According to G₀W₀@PBEsol, Sr2CaSbO6 [P21/c] (start: PBEsol) has a Fermi-level renormalisation factor Z from one-shot GW on PBEsol of 0.408, a band narrowing at EF from PBEsol to G0W0 of 0.00 % and a G0W0 occupied bandwidth (PBEsol starting point) of 3.26 eV.